PdLi2Br6 (No. 162) was studied in TASK, where its average electron effective mass equals 3.38 m_e. Within HLE16, MgGeF4 (No. 1) (remark: doubtful) is found to have an average electron effective mass of 2.46 m_e. Within GGA-PBEsol, V2MgO5 (No. 63) is found to have an average electron effective mass of 2.31 m_e. Within LDA, SnMgCa2BaSiO8 (No. 143) is found to have an average electron effective mass of 0.48 m_e. CaSrSCl2 (No. 10) was studied in LDA, where its average electron effective mass equals 0.66 m_e. Within r²SCAN, PbSr5Te6 (No. 162) is found to have an average electron effective mass of 0.81 m_e. NbTaLu2O8 (No. 5) was studied in r²SCAN, where its average electron effective mass equals 3.25 m_e. In2Al2Ga4TeSe3S4 (No. 8) was studied in rev-vdW-DF2, where its average electron effective mass equals 0.14 m_e. A two-dimensional crystal of Te2As2S (No. 166) (3 layers) was studied in LDA, where its average electron effective mass equals 0.08 m_e. Na2CsH2F (No. 71) was studied in PBEsol+D3, where its average electron effective mass equals 0.54 m_e. Ga2Si2O7 (No. 14) was studied in r2SCAN+D3(BJ), where its average electron effective mass equals 0.40 m_e. Ga3In5Te4Se4 (No. 8) was studied in HSE06+D3(BJ), where its average electron effective mass equals 0.23 m_e. Within GGA-PBEsol, ZrMgLi2Se2S2 (No. 10) is found to have an average electron effective mass of 0.30 m_e. Within LDA, Al2B3P4As (No. 160) is found to have an average electron effective mass of 0.37 m_e. Within r²SCAN, Sn3GeRuP4 (No. 1) (remark: doubtful) is found to have an average electron effective mass of 0.23 m_e. ZnMg3Cd2O6 (No. 8) was studied in GGA-PBEsol, where its average electron effective mass equals 0.25 m_e.